DFT results

crystal, space group, functional, D(E) averaged from about 0.2 eV below to about 0.2 eV above E_F [states/eV per atom], max. atomic spin moment m_s [Bohr magnetons]
HfZrVNb2N5, "Imm2, orthorhombic", DFT-r2SCAN, 0.520, 0.000